Calculated properties

Q: What does PBEsol give for Cs2Pb2Br3Cl3 (Fmmm) (remark: doubtful: the cell and its end members may not have kept one structure)?
A: The mixing enthalpy with respect to Pm$\bar{3}$m CsPbBr$_{3}$ and Pm$\bar{3}$m CsPbCl$_{3}$ is 1.966 meV per atom.